Calculated properties

We ran DFT (LDA) on a neutral Sn vacancy (site 2 of 2) in MgZnSn2O6 in R3 (40-atom cell) and found that its net spin moment of the cell is 4 μB and its largest spin moment on one atom is 0.555 μB.

We ran DFT-PBE on ordered Ga₀.₅Al₀.₅Sb(010) in Pmc2₁ (15.2 Å thick film) and found that its ionization potential is 4.61 eV.

When Al_Ge (next to 3 C) in Ge₃C in R3m (1 of 21 replaced) is calculated with DFT (LDA), the lattice constant a is 3.539 Å, the lattice constant c is 18.19 Å, the mean distance from the doped site to its 3 nearest neighbours is 2.138 Å and the change in volume per atom is -1.114 %.

We ran DFT (LDA) on In4Br3Cl in Cm and found that its hole mass (harmonic mean over directions) is 0.371 m_e.

We ran DFT-PBEsol on Al_Mg⁰ in magnesium gallium aluminum oxide MgGaAlO₄ in Imma (28-atom supercell) and found that its mean outward shift of the defect site's first shell of neighbours is -0.126 Å and its largest shift of a host atom is 0.140 Å.

When Zn5S2Se2Te in I-4m2 is calculated with PET-OMat-S (machine-learned potential), the formation energy is -0.68 eV per atom.

When HfSnSi2O8 in Immm is calculated with DFT-PBEsol, the transverse speed of sound in a polycrystal is 4.441 km/s and the elastic Debye temperature is 682.6 K.

When the vanadium zirconium niobium oxide VZr₂NbO₈ in I4̄ is calculated with rev-vdW-DF2 (remark: doubtful: it includes the strain energy of another functional's geometry), the formation energy is -3.09 eV per atom.

We ran r2SCAN+D3(BJ) on a neutral Si vacancy (4-fold site) in SiC in C2/m (48-atom cell, Si-rich) and found that its formation energy is 2.53 eV.

We ran HSE06@PBE on ordered Ge₀.₃₇₅Si₀.₆₂₅ in Pmm2 and found that its calculated widest gap near the Fermi level is 0.933 eV and its calculated gap between filled and empty levels is 0.933 eV.

We ran DFT-PBE on HfZrGeSiO₈ in Pm and found that its hole mass (harmonic mean over directions) is 1.876 m_e.

We ran DFT-PBEsol on InGaNSb in P3m1 and found that its density of states within about 0.2 eV of the Fermi level is 0.211 states/eV per atom.

When ordered NbAs₀.₅P₀.₅(100) in Imm2 (10.0 Å thick film) is calculated with DFT (LDA), the work function is 4.81 eV.

When zinc-blende boron nitride is calculated with RPBE (remark: doubtful: it includes the strain energy of another functional's geometry), the formation energy is -1.00 eV per atom. Experiment gives BN (F-43m) a formation enthalpy of -266.1 kJ/mol (cubic (c-BN), 298 K).

When intermetallic Ru₂CuAl₆ in C2/m is calculated with DFT (r2SCAN), the lattice constant a is 8.951 Å, the lattice constant b is 3.131 Å, the lattice constant c is 9.450 Å, the density is 5.723 g/cm³, the mean distance to the nearest neighbour is 2.574 Å and the β of the conventional cell is 110.5 °.

We ran SevenNet-0 (machine-learned potential) on the cesium scandium indium fluoride Cs₂ScInF₆ in Fm3̄m and found that its shear modulus (Hill average) is 11.62 GPa, its Young's modulus (Hill average) is 31.46 GPa, its elastic constant C11 is 66.03 GPa, its elastic constant C12 is 20.76 GPa, its elastic constant C44 is 7.18 GPa and its Poisson's ratio (Hill average) is 0.354.

We ran SCAN on ordered Hf₀.₅Zr₀.₅C(110) in P4/mmm (9.4 Å thick film) and found that its density of states within about 0.2 eV of the Fermi level is 0.133 states/eV per atom.

When nickel(001) (21.1 Å thick film) is calculated with DFT (LDA) (remark: doubtful: it includes the strain energy of another functional's geometry), the surface energy is 3.06 J/m². Experimentally, Ni (Fm-3m) has a mean surface energy of 1.94 J/m² (at melting point, in vacuum, zero creep).

We ran DFT (r2SCAN) on S substituting for N in GeSi2N4 in I41/amd (1 in 16) and found that its calculated widest gap near the Fermi level is 1.474 eV and its calculated gap between filled and empty levels is 0.000 eV.

We ran DFT (LDA) on a neutral S vacancy (next to 1 Mo and 2 Re) in a sheet of MoReS4 (36-atom cell) and found that its height between the outermost atoms is 3.280 Å, its mean outward shift of the defect site's first shell of neighbours is -0.042 Å and its largest shift of a host atom is 0.136 Å.

We ran r2SCAN+D3(BJ) on intermetallic Cu₃Sn in P6₃/mmc and found that its density of states within about 0.4 eV of the Fermi level is 0.253 states/eV per atom.

We ran DFT-PBE on the (112̄0) facet of hafnium niobium nitride HfNbN₂ in P3̄m1 (6.0 Å thick film) (remark: doubtful: it includes the strain energy of another functional's geometry) and found that its surface energy is 2.55 J/m².

We ran hybrid DFT (HSE06) on V_Ga⁰ (next to 3 As and 1 P) in In₃Ga₂P₃As₂ in Cm (30-atom supercell) and found that its calculated widest gap near the Fermi level is 0.287 eV and its calculated gap between filled and empty levels is 0.000 eV.

We ran MACE-MPA-0 (machine-learned potential) on Cs₄NaAgTa₂S₈ in F222 and found that its formation energy is -1.17 eV per atom.

We ran hybrid DFT (HSE06) on ordered GeTe₀.₅Se₀.₅(112̄0) in R3m (10.1 Å thick film) and found that its calculated smallest direct gap is 1.038 eV.

We ran rSCAN on Ga in Cmce and found that its density of states within about 0.2 eV of the Fermi level is 0.201 states/eV per atom and its mean Fermi velocity is 7.862 10⁵ m/s.

When alpha-germanium telluride(112̄0) in R3m (6.3 Å thick film) is calculated with DFT-PBEsol (remark: doubtful: it includes the strain energy of another functional's geometry), the surface energy is 0.44 J/m².

When φ-AgIn₂ is calculated with DFT (r2SCAN), the density of states within about 0.4 eV of the Fermi level is 0.397 states/eV per atom.

We ran DFT (r2SCAN) on S_N (site 4 of 4) in alpha-silicon nitride in P31c (1 of 16 replaced) and found that its lattice constant a is 7.830 Å, its lattice constant c is 5.661 Å, its mean distance from the doped site to its 3 nearest neighbours is 2.168 Å and its change in volume per atom is 2.851 %.

We ran DFT-PBEsol on the (10-10) surface of RhCo in R-3m (4.5 Å film) and found that its surface energy is 2.60 J/m².

When S_C (site 1 of 3) in Zr₃C₂N in P3̄1m (1 of 12 replaced) is calculated with DFT-PBEsol, the lattice constant a is 5.639 Å, the lattice constant c is 5.520 Å, the mean distance from the doped site to its 6 nearest neighbours is 2.491 Å and the change in volume per atom is 1.979 %.

We ran hybrid DFT (HSE06) on Se_Ge⁰ in a sheet of germanium diselenide (36-atom supercell) and found that its electron affinity is 4.22 eV.